ordered Mg0.4Zn0.6O (space group Cm) | MACE-MPA-0 (machine-learned potential) (remark: without LO-TO splitting) | highest-frequency Γ mode without LO–TO splitting 539 cm^-1